According to HSE06@PBE, PbCaF4 (R-3m) has a theoretical bandgap energy of 5.85 eV.